Computed values

Q: What does LC-ωPBE give for Ge DB with Ge_2O backbonding near the Al₂O₃/Ge(001) interface (0.9 Å into the Ge from interface 1, the upper (001) face of Ge against Al2O3, total charge 0, reaction: Ge• + H2 → Ge-H + H) (remark: one path at one site in one model; the released atom ends up bonded, not free; not checked against measurements)?
A: The energy of the reaction-path starting point relative to the neutral dangling bond and H₂ at infinite separation is 0.08 eV, the transition-state energy relative to the isolated neutral dangling bond and gas-phase H₂ is 1.16 eV and the reaction energy referenced to isolated reactants, with the products fully separated is 1.21 eV.

Q: What does r²SCAN+rVV10 give for an N dangling bond (backed by three Ga) near the interface of Si3N4 on GaN(1-100) (1.0 Å into the GaN from interface 2, total charge 0, reaction: N• + H2 → N-H + H) (remark: one path at one site in one model; the start was held apart, and is no minimum; not checked against measurements)?
A: The energy of the reaction-path starting point relative to the neutral dangling bond and H₂ at infinite separation is 0.90 eV.

Task: estimate the LC-ωPBE result for a Si dangling bond (backed by three Si, a centre of the Pb family) near the interface of SiO₂/Si(001) (model 4) (1.3 Å into the Si from interface 1, total charge 0, reaction: Si• + H2 → Si-H + H) (remark: one path at one site in one model; the released atom ends up bonded, not free; the same calculation in HSE06 missed its lab check).
Answer: energy of the reaction-path starting point relative to the neutral dangling bond and H₂ at infinite separation 0.43 eV, transition-state energy relative to the isolated neutral dangling bond and gas-phase H₂ 1.31 eV, EFS − E(DB⁰) − E(H₂, gas) 0.72 eV and reaction energy referenced to isolated reactants, with the products fully separated 1.00 eV

Q: What does r²SCAN+rVV10 give for an N dangling bond (backed by three Ga) near the interface of SiO₂ on the polar faces of GaN (0.9 Å into the GaN from interface 2, the N face, (000-1), of GaN against SiO2, total charge 0, reaction: N• + H2 → N-H + H) (remark: one path at one site in one model; not checked against measurements)?
A: The energy of the reaction-path starting point relative to the neutral dangling bond and H₂ at infinite separation is -0.11 eV, the EFS − E(DB⁰) − E(H₂, gas) is -0.49 eV and the reaction energy referenced to isolated reactants, with the products fully separated is -0.30 eV.

Task: estimate the LC-ωPBE result for a gallium dangling bond back-bonded to three arsenic atoms near the interface of HfO₂ with the (110) surface of GaAs (1.0 Å into the GaAs from interface 2, the lower (110) face of GaAs against HfO2, total charge 0, reaction: Ga• + H2 → Ga-H + H) (remark: one path at one site in one model; the released atom ends up bonded, not free; not checked against measurements).
Answer: energy of the reaction-path starting point relative to the neutral dangling bond and H₂ at infinite separation 0.33 eV, transition-state energy relative to the isolated neutral dangling bond and gas-phase H₂ 1.18 eV, EFS − E(DB⁰) − E(H₂, gas) -0.05 eV and reaction energy referenced to isolated reactants, with the products fully separated 1.21 eV

Task: estimate the HISS result for a dangling bond on an In atom bonded to two P and one O, close to the interface of In-terminated InP(001) with Al₂O₃ (0.5 Å into the InP from interface 1, the upper cation-terminated (001) face of InP against Al2O3, total charge 0, reaction: In• + H2 → In-H + H) (remark: one path at one site in one model; the released atom ends up bonded, not free; not checked against measurements).
Answer: energy of the reaction-path starting point relative to the neutral dangling bond and H₂ at infinite separation 0.04 eV, transition-state energy relative to the isolated neutral dangling bond and gas-phase H₂ 1.24 eV and reaction energy referenced to isolated reactants, with the products fully separated 1.67 eV

Q: What does HSE06 hybrid DFT give for a Si dangling bond (backed by three C) near the interface of Al2O3 on 4H-SiC(0001) (0.8 Å into the 4H-SiC from interface 1, the Si face, (0001), of 4H-SiC against Al2O3, total charge 0, reaction: Si• + H2 → Si-H + H) (remark: one path at one site in one model; this method missed its lab check)?
A: The energy of the reaction-path starting point relative to the neutral dangling bond and H₂ at infinite separation is 0.25 eV, the transition-state energy relative to the isolated neutral dangling bond and gas-phase H₂ is 0.80 eV, the EFS − E(DB⁰) − E(H₂, gas) is 0.72 eV and the reaction energy referenced to isolated reactants, with the products fully separated is 0.64 eV.

Q: What does r2SCAN meta-GGA give for a Ge dangling bond (backed by three Ge) near the interface of nitrided GeO2 on Ge(001) (0.9 Å into the Ge from interface 2, total charge 0, reaction: Ge• + H2 → Ge-H + H) (remark: one path at one site in one model; the released atom ends up bonded, not free; not checked against measurements)?
A: The energy of the reaction-path starting point relative to the neutral dangling bond and H₂ at infinite separation is 0.00 eV, the transition-state energy relative to the isolated neutral dangling bond and gas-phase H₂ is 1.62 eV, the EFS − E(DB⁰) − E(H₂, gas) is 0.85 eV and the reaction energy referenced to isolated reactants, with the products fully separated is 1.76 eV.

Task: estimate the RPBE result for a dangling bond on an N atom bonded to two Si, near Si₃N₄/polar-Al₀.₂₅Ga₀.₇₅N interfaces (2.4 Å into the amorphous Si3N4 from interface 2, the N face, (000-1), of Al0.25Ga0.75N against Si3N4, total charge 0, reaction: N• + H2 → N-H + H) (remark: one path at one site in one model; an end point may not be fully relaxed; not checked against measurements).
Answer: energy of the reaction-path starting point relative to the neutral dangling bond and H₂ at infinite separation 0.77 eV, transition-state energy relative to the isolated neutral dangling bond and gas-phase H₂ 1.65 eV and reaction energy referenced to isolated reactants, with the products fully separated 0.73 eV

Task: estimate the r2SCAN meta-GGA result for an unsaturated bond on a Si atom bonded to three C atoms, close to the interface of SiO₂ on 4H-SiC(112̄0) (0.8 Å into the 4H-SiC from interface 2, total charge 0, reaction: Si• + H2 → Si-H + H) (remark: one path at one site in one model; the H2 is bound to the site; the same calculation in HSE06 missed its lab check).
Answer: energy of the reaction-path starting point relative to the neutral dangling bond and H₂ at infinite separation 1.12 eV, transition-state energy relative to the isolated neutral dangling bond and gas-phase H₂ 1.22 eV, EFS − E(DB⁰) − E(H₂, gas) 1.17 eV and reaction energy referenced to isolated reactants, with the products fully separated 0.98 eV

Q: What does LC-ωPBE give for a Si dangling bond (backed by three Si, a model of the Pb1 centre) near the interface of Si₄O₅N₂/Si(001) (1.0 Å into the Si from interface 2, total charge 0, reaction: Si• + H2 → Si-H + H) (remark: one path at one site in one model; the released atom ends up bonded, not free; the same calculation in HSE06 missed its lab check)?
A: The energy of the reaction-path starting point relative to the neutral dangling bond and H₂ at infinite separation is 0.40 eV, the transition-state energy relative to the isolated neutral dangling bond and gas-phase H₂ is 1.53 eV, the EFS − E(DB⁰) − E(H₂, gas) is 0.92 eV and the reaction energy referenced to isolated reactants, with the products fully separated is 1.07 eV.

Q: What does r²SCAN+rVV10 give for an Ga3≡N• dangling bond near the Al₂SiO₅/GaN(0001) interface (1.1 Å into the GaN from interface 2, the N face, (000-1), of GaN against Al2SiO5, total charge 0, reaction: among the atoms of N• + H2, a step that breaks N-H and forms N-H) (remark: one path at one site in one model; not checked against measurements)?
A: The energy of the reaction-path starting point relative to the neutral dangling bond and H₂ at infinite separation is 0.08 eV, the EFS − E(DB⁰) − E(H₂, gas) is 0.08 eV and the reaction energy referenced to isolated reactants, with the products fully separated is -0.17 eV.

Q: What does HSE06 hybrid DFT give for Si DB with Si_2O backbonding near the HfO₂/Si(001) interface (0.4 Å into the Si from interface 1, the upper (001) face of Si against HfO2, total charge 0, reaction: Si• + H2 → Si-H + H) (remark: one path at one site in one model; the released atom ends up bonded, not free; an end point may not be fully relaxed; this method missed its lab check)?
A: The energy of the reaction-path starting point relative to the neutral dangling bond and H₂ at infinite separation is 0.24 eV and the reaction energy referenced to isolated reactants, with the products fully separated is 0.93 eV.

Task: estimate the LC-ωPBE result for a Ga dangling bond (two As and one O neighbours) near the interface of Al₂O₃ on Ga-terminated GaAs(001) (0.8 Å into the GaAs from interface 1, the upper cation-terminated (001) face of GaAs against Al2O3, total charge 0, reaction: Ga• + H2 → Ga-H + H) (remark: one path at one site in one model; the released atom ends up bonded, not free; not checked against measurements).
Answer: energy of the reaction-path starting point relative to the neutral dangling bond and H₂ at infinite separation 0.50 eV, transition-state energy relative to the isolated neutral dangling bond and gas-phase H₂ 1.31 eV, EFS − E(DB⁰) − E(H₂, gas) 0.11 eV and reaction energy referenced to isolated reactants, with the products fully separated 1.19 eV

Task: estimate the HISS result for a •Ge≡Si3 dangling-bond center close to the SiO₂/relaxed Si₀.₇₅Ge₀.₂₅(001) interface (0.5 Å into the Si0.75Ge0.25 from interface 2, total charge 0, reaction: Ge• + H2 → Ge-H + H) (remark: one path at one site in one model; the same calculation in HSE06 missed its lab check).
Answer: energy of the reaction-path starting point relative to the neutral dangling bond and H₂ at infinite separation 0.01 eV, transition-state energy relative to the isolated neutral dangling bond and gas-phase H₂ 1.35 eV and reaction energy referenced to isolated reactants, with the products fully separated 1.31 eV

Q: What does HSE06 hybrid DFT give for a Ge dangling bond (backed by two Ge and one O) near the interface of SiO2 on Ge(001) (0.6 Å into the Ge from interface 1, total charge 0, reaction: Ge• + H2 → Ge-H + H) (remark: one path at one site in one model; the released atom ends up bonded, not free; not checked against measurements)?
A: The energy of the reaction-path starting point relative to the neutral dangling bond and H₂ at infinite separation is 0.19 eV, the transition-state energy relative to the isolated neutral dangling bond and gas-phase H₂ is 1.06 eV and the reaction energy referenced to isolated reactants, with the products fully separated is 1.40 eV.

Q: What does HISS give for unsaturated Si bond on an Si atom bonded to one Ge, one O and one Si near the interface of HfO₂/SiO₂ on Si₀.₇₅Ge₀.₂₅(001) with the in-plane lattice constant of Si (0.6 Å into the Si0.75Ge0.25 from interface 1, the upper (001) face of Si0.75Ge0.25 against SiO2, total charge 0, reaction: Si• + H2 → Si-H + H) (remark: one path at one site in one model; the released atom ends up bonded, not free; the same calculation in HSE06 missed its lab check)?
A: The energy of the reaction-path starting point relative to the neutral dangling bond and H₂ at infinite separation is 0.11 eV, the transition-state energy relative to the isolated neutral dangling bond and gas-phase H₂ is 1.14 eV, the EFS − E(DB⁰) − E(H₂, gas) is 0.12 eV and the reaction energy referenced to isolated reactants, with the products fully separated is 0.93 eV.

Q: What does r2SCAN meta-GGA give for unsaturated Si bond on an Si atom bonded to one Ge, one O and one Si near the interface of HfO₂/SiO₂ on Si₀.₅Ge₀.₅(001) with the in-plane lattice constant of Si (0.4 Å into the Si0.5Ge0.5 from interface 4, the lower (001) face of Si0.5Ge0.5 against SiO2, total charge 0, reaction: Si• + H2 → Si-H + H) (remark: one path at one site in one model; the released atom ends up bonded, not free; the same calculation in HSE06 missed its lab check)?
A: The energy of the reaction-path starting point relative to the neutral dangling bond and H₂ at infinite separation is -0.18 eV, the transition-state energy relative to the isolated neutral dangling bond and gas-phase H₂ is 0.82 eV and the reaction energy referenced to isolated reactants, with the products fully separated is 1.02 eV.

Task: estimate the r2SCAN meta-GGA result for a Ga dangling bond (two Sb and one O neighbours) near the interface of Al₂O₃ on Ga-terminated GaSb(001) (0.2 Å into the GaSb from interface 1, the upper cation-terminated (001) face of GaSb against Al2O3, total charge 0, reaction: Ga• + H2 → Ga-H + H) (remark: one path at one site in one model; the released atom ends up bonded, not free; not checked against measurements).
Answer: energy of the reaction-path starting point relative to the neutral dangling bond and H₂ at infinite separation 0.21 eV, transition-state energy relative to the isolated neutral dangling bond and gas-phase H₂ 1.45 eV and reaction energy referenced to isolated reactants, with the products fully separated 1.73 eV

Q: What does HSE06 hybrid DFT give for a Si dangling bond (backed by three Si, a centre of the Pb family) near the interface of Si(110) with a SiO₂ interlayer beneath HfO₂ (0.9 Å into the Si from interface 1, the upper (110) face of Si against SiO2, total charge 0, reaction: Si• + H2 → Si-H + H) (remark: one path at one site in one model; the released atom ends up bonded, not free; this method missed its lab check)?
A: The energy of the reaction-path starting point relative to the neutral dangling bond and H₂ at infinite separation is 0.45 eV, the transition-state energy relative to the isolated neutral dangling bond and gas-phase H₂ is 1.81 eV, the EFS − E(DB⁰) − E(H₂, gas) is 0.84 eV and the reaction energy referenced to isolated reactants, with the products fully separated is 1.53 eV.

Q: What does HISS give for an Ga3≡N• dangling bond near the HfO₂/GaN(0001) interface (1.1 Å into the GaN from interface 2, the N face, (000-1), of GaN against HfO2, total charge 0, reaction: N• + H2 → N-H + H) (remark: one path at one site in one model; the released atom ends up bonded, not free; may include a change elsewhere in the stack; the start is hardly a minimum; not checked against measurements)?
A: The energy of the reaction-path starting point relative to the neutral dangling bond and H₂ at infinite separation is 0.71 eV.